Computed values

WMo (001) surface in Imma, 4.5 Å film; LDA (remark: doubtful: it includes the strain energy of another functional's geometry); E_surf 3.24 J/m^2
Co3Ru (0001) surface in P63/mmc, 4.0 Å film; PBEsol; E_surf 2.58 J/m^2
Cd3ZnSe2Te2 (010) surface in Cm, 4.4 Å film; PBE; E_surf 0.16 J/m^2
L12 TaCo3 (111) surface, 6.2 Å film; PET-OMat-S (machine-learned potential); E_surf 2.44 J/m^2
Al2CS (11-20) surface in R3m, 10.4 Å film; PBE; E_surf 1.15 J/m^2
TiSi (010) surface in Cmmm, 6.2 Å film; PBEsol; E_surf 1.34 J/m^2
W2MoSi6 in C222, (001) surface, 13.3 Å film; RPBE (remark: doubtful: it includes the strain energy of another functional's geometry); E_surf 1.82 J/m^2
ZnTe in F-43m, (110) surface, 13.1 Å film; r2SCAN+D4; E_surf 0.41 J/m^2; vs expt.: surface energy 0.56 J/m² ((110) face, fracture energy, fracture experiments)
VPtNi (010) surface in Imm2, 5.5 Å film; MACE-MPA-0 (machine-learned potential); E_surf 2.52 J/m^2
ZrNb in P21/m, (001) surface, 22.6 Å film; PBE (remark: doubtful: it includes the strain energy of another functional's geometry); E_surf 1.62 J/m^2
Hg5SeTe4 (010) surface in Cm, 9.1 Å film; MACE-MPA-0 (machine-learned potential); E_surf 0.09 J/m^2
InAl2As3 in P3m1, (11-20) surface, 6.2 Å film; PBE (remark: doubtful: it includes the strain energy of another functional's geometry); E_surf 0.61 J/m^2
Ti (0001) surface in P6/mmm, 13.0 Å film; MACE-MPA-0 (machine-learned potential); E_surf 2.39 J/m^2; vs expt.: Ti (phase not stated): mean surface energy 1.7 J/m² (high temperature, printed temperature unit doubtful)
WC-type TaC in P-6m2, (11-20) surface, 9.1 Å film; PBEsol; E_surf 2.86 J/m^2; vs expt.: TaC (phase not stated): mean surface energy 1.29 J/m² (1373 K)
BeTe in F-43m, (110) surface, 17.8 Å film; PBEsol; E_surf 0.53 J/m^2
Hf2Si in I4/mcm, (101) surface, 10.0 Å film; SCAN (remark: doubtful: it includes the strain energy of another functional's geometry); E_surf 2.33 J/m^2